Computed values

* Pd₂PtGa₂ (space group C2): HSE06 hybrid DFT mean atomic volume 15.5 Å3/atom
* La₅ScP₆ (space group C2/m): PET-OMAD-S (machine-learned potential) mean atomic volume 25.5 Å3/atom
* Y₆Ir₄AgAu (space group I4/mmm): HSE06 hybrid DFT mean atomic volume 21.0 Å3/atom
* Co2Ag (space group I4/mcm): MACE-MPA-0 (machine-learned potential) mean atomic volume 14.6 Å3/atom